Q: What does DFT-PBEsol give for a (11-20)-oriented surface of In3AlP4 (R-3m, rhombohedral) (9.5 Å film)?
A: The E_vac − E_F is 4.84 eV.

Task: estimate the BEEF-vdW result for a (001) slab of HfNb2Ge (about 8 Å thick (on the ordered crystal's own axes), with Zr for the outermost Nb).
Answer: E_vac − E_F 4.10 eV

Q: What does DFT (r2SCAN) give for a (11-20)-oriented surface of Co3Ag3Cu (R3m, rhombohedral) (5.3 Å film)?
A: The E_vac − E_F is 4.21 eV.

Task: estimate the DFT (r2SCAN) result for a (100)-oriented surface of IrAsTe (Pmn21, orthorhombic) (13.8 Å film).
Answer: E_vac − E_F 4.93 eV

Task: estimate the DFT (LDA) result for a (101)-oriented surface of CsRh2As2 (I4/mmm, tetragonal) (7.7 Å film).
Answer: E_vac − E_F 4.09 eV

Task: estimate the optB86b-vdW result for a (10-11) slab of Al (about 11 Å thick, with In for the outermost Al).
Answer: E_vac − E_F 4.13 eV

Q: What does DFT-PBEsol give for the (110) surface of IrRhIn2 (Fm-3m) (9.1 Å film)?
A: The E_vac − E_F is 4.84 eV.

Task: estimate the DFT (r2SCAN) result for a (11-20) slab of LaAuAs (about 9 Å thick (on the ordered crystal's own axes)).
Answer: E_vac − E_F 4.29 eV

Task: estimate the DFT (r2SCAN) result for the (010) surface of NbW4Mo2 (Fmm2) (8.9 Å film).
Answer: E_vac − E_F 4.73 eV

Q: What does DFT (LDA) give for a (001) film of Y6Ru5Ag (about 7 Å thick ({110} on the underlying cubic axes), with Fe for the outermost Ru)?
A: The E_vac − E_F is 3.06 eV.

Task: estimate the DFT-PBEsol result for a (10-11)-oriented surface of Au7Ag6 (R-3m, rhombohedral) (13.9 Å film) (remark: doubtful: this method may have relaxed the cell to another structure than the given one).
Answer: E_vac − E_F 4.75 eV

Task: estimate the DFT (r2SCAN) result for a (010)-oriented surface of Mg2Ag3In (Cmmm, orthorhombic) (6.9 Å film).
Answer: E_vac − E_F 4.25 eV

Task: estimate the DFT (LDA) result for a (110)-oriented surface of Sc3GaO (Cmcm, orthorhombic) (12.7 Å film).
Answer: E_vac − E_F 2.51 eV

Task: estimate the BEEF-vdW result for a (010) slab of TiNi5 (about 10 Å thick).
Answer: E_vac − E_F 4.80 eV

Task: estimate the DFT (r2SCAN) result for a (100) slab of CuBiO3 (about 10 Å thick (on the ordered crystal's own axes), with Sb for the outermost Bi).
Answer: E_vac − E_F 6.09 eV

Task: estimate the hybrid DFT (HSE06) result for the (110) surface of InNiGe (F-43m) (4.2 Å film).
Answer: E_vac − E_F 4.47 eV

Task: estimate the DFT-PBEsol result for a (11-20) slab of TaCo2NiSi5 (about 8 Å thick (on the ordered crystal's own axes), with Pt for the outermost Co).
Answer: E_vac − E_F 4.73 eV

Q: What does DFT (r2SCAN) give for the (110) surface of RuPt2Ni2Al5 (P4mm) (4.2 Å film)?
A: The E_vac − E_F is 4.92 eV.

Q: What does BEEF-vdW give for a (10-10)-oriented surface of La3PdSn3Ge2 (P-62m, hexagonal) (6.6 Å film)?
A: The E_vac − E_F is 2.78 eV.

Task: estimate the DFT-PBEsol result for a (110)-oriented surface of Mg4AgIn5 (P4/mmm, tetragonal) (6.8 Å film).
Answer: E_vac − E_F 3.98 eV

Task: estimate the HSE03 result for a (111)-oriented surface of Ba2Sr6Au (Fm-3m, cubic) (7.0 Å film).
Answer: E_vac − E_F 2.54 eV

Task: estimate the hybrid DFT (HSE06) result for a (10-10)-oriented surface of Sc2ZrN3 (P-3m1, trigonal) (8.3 Å film).
Answer: E_vac − E_F 4.07 eV

Q: What does hybrid DFT (HSE06) give for a (100) film of LaAg4Al2 (about 10 Å thick (on the ordered crystal's own axes))?
A: The E_vac − E_F is 3.70 eV.

Q: What does DFT-PBEsol give for a (010)-oriented surface of Zr2Ru3PdSi3 (Amm2, orthorhombic) (5.4 Å film)?
A: The E_vac − E_F is 3.94 eV.

Task: estimate the DFT-PBEsol result for the (001) surface of Ti5WRu6 (Immm) (19.4 Å film).
Answer: E_vac − E_F 4.56 eV

Task: estimate the DFT (r2SCAN) result for a (010)-oriented surface of PdNiSn4 (P21/c, monoclinic) (7.0 Å film) (remark: doubtful: the cells may differ in a second way, such as a distortion that only some of them made, so their differences needn't come from the stated change).
Answer: E_vac − E_F 4.28 eV

Task: estimate the DFT-PBEsol result for a (10-10)-oriented surface of Cu2Si (P-62m, hexagonal) (15.9 Å film).
Answer: E_vac − E_F 4.79 eV

Task: estimate the r2SCAN+rVV10 result for a (100)-oriented surface of ZrNbN (P4/nmm, tetragonal) (6.6 Å film).
Answer: E_vac − E_F 3.29 eV

Task: estimate the hybrid DFT (HSE06) result for the (001) surface of CoGa2Al6 (Immm) (12.4 Å film) (remark: doubtful: the k-mesh, or the interpolation on it, may be too coarse).
Answer: E_vac − E_F 4.50 eV

Task: estimate the DFT-PBEsol result for a (110)-oriented surface of Y5AsSb4 (I4/mmm, tetragonal) (12.1 Å film).
Answer: E_vac − E_F 4.16 eV

Task: estimate the DFT (r2SCAN) result for a (110)-oriented surface of La5RuSe4 (I4/m, tetragonal) (13.4 Å film).
Answer: E_vac − E_F 2.61 eV

Q: What does v2-sregTM give for a (0001) slab of TaRu3 (about 9 Å thick)?
A: The E_vac − E_F is 4.67 eV.